First-principles data

1. LaYIn₂S₆ (Pmn2₁): optB88-vdW hole effective mass mh* harmonically averaged over directions 0.589 mₑ
2. AlInGaBAs₄ (Pm): HSEsol (remark: doubtful) hole effective mass mh* harmonically averaged over directions 0.184 mₑ
3. Cd₂Mn₂SeTe₃ (P3m1): DFT-r2SCAN (remark: not the ground state) hole effective mass mh* harmonically averaged over directions 0.291 mₑ, highest spin moment of any atom 4.586 μB
4. MgCa4O5 (I4/m): DFT-r2SCAN hole effective mass mh* harmonically averaged over directions 0.903 mₑ